Computed values

Within harmonic transition-state theory on r2SCAN+rVV10//rev-vdW-DF2, the reaction Ir(EtCp)(cod)* + O* → Ir(cod)* + cyclo[C(CH2CH3)(O)CHCHCHCH]* on Ir(100) (cod: 1,5-cyclooctadiene) (remark: the same calculation in rev-vdW-DF2 missed its lab check on barriers; the path may rise further; only an estimate, as no saddle converged) is found to have a log10 of the forward rate constant in s⁻¹ (200 °C, per site at unit coverages) of 8.7, a log10 of the forward rate constant in s⁻¹ (300 °C, per site at unit coverages) of 9.4, a log10 of the forward rate constant in s⁻¹ (400 °C, per site at unit coverages) of 9.9 and a log10 of the backward rate constant in s⁻¹ (300 °C, per site at unit coverages) of -20.7.
Within harmonic transition-state theory on r2SCAN+rVV10//rev-vdW-DF2, the elementary step Ru(CH2CHCHCH2)(CO)3* + * → Ru(CH2CHCHCH)(CO)3* + H* on Ru(0001) (remark: the same calculation in rev-vdW-DF2 missed its lab check on barriers; a ligand is bound by another atom than usual) is found to have a log10 of the forward rate constant in s⁻¹ (200 °C) of 11.2, a log10 of the forward rate constant in s⁻¹ (300 °C) of 11.5, a log10 of the forward rate constant in s⁻¹ (400 °C) of 11.8 and a log10 of the backward rate constant in s⁻¹ (300 °C, per site at unit coverages) of 7.3.